Calculated properties

[DFT-r2SCAN] In₃Ga (space group Cmcm): free-carrier plasma energy without interband screening = 8.66 eV, minimum principal-axis bare plasma energy ħω_p,min = 8.48 eV, lowest volume plasmon energy E_p = 11.54 eV, −Re(ε)/Im(ε) at a wavelength of 633 nm = 2.6, total solar absorptance of an opaque surface = 10 %, luminous transmittance T_lum for a 10 nm thin film = 13 %
[DFT-r2SCAN] Y₂CrAuC (space group P4/mmm): free-carrier plasma energy without interband screening = 3.83 eV, minimum principal-axis bare plasma energy ħω_p,min = 3.18 eV, lowest volume plasmon energy E_p = 8.31 eV, total solar absorptance of an opaque surface = 52 %, luminous transmittance T_lum for a 10 nm thin film = 36 %, bandwidth of hyperbolic dispersion = 0.00 eV
[DFT-r2SCAN] Pd9AgAl2 (space group P4/mmm): free-carrier plasma energy without interband screening = 4.22 eV, minimum principal-axis bare plasma energy ħω_p,min = 4.13 eV, −Re(ε)/Im(ε) at a wavelength of 633 nm = 0.49, total solar absorptance of an opaque surface = 32 %, luminous transmittance T_lum for a 10 nm thin film = 24 %, bandwidth of hyperbolic dispersion = 0.00 eV
[DFT-r2SCAN] Y₃MgSc₃S₈ (space group R3̄m): free-carrier plasma energy without interband screening = 4.39 eV, minimum principal-axis bare plasma energy ħω_p,min = 4.27 eV, lowest volume plasmon energy E_p = 2.12 eV, energy width of the transparent range above the plasmon = 0.00 eV, −Re(ε)/Im(ε) at a wavelength of 633 nm = 0.49, total solar absorptance of an opaque surface = 52 %